Computed values

| Crystal | System | Method | Remark | Energy of mixing from Hf2TiSnS8 and Zr2TiSnS8 as such sheets [meV/atom] |
|---|---|---|---|---|
| HfS₈SnTiZr | nanosheet | vdW-DF-C09 | doubtful: it includes the strain energy of another functional's geometry | -1.074 |